Compound  Symmetry  System  Theory  Remark  r_min(Pt–O), charge state q = +6 [Å]  Displacement of Pt from the lattice site in charge state +6 [Å]  r_min(Pt–O), charge state q = +5 [Å]  Displacement of Pt from the lattice site in charge state +5 [Å]  r_min(Pt–O), charge state q = +1 [Å]  Displacement of Pt from the lattice site in charge state +1 [Å]
tetragonal TiBaO3  P4mm  Pt-on-Ba substitution (Pt_Ba)  DD-RSH-CAM  the perfect host is probably unstable at 0 K  1.91  0.95  1.92  0.92  1.91  1.44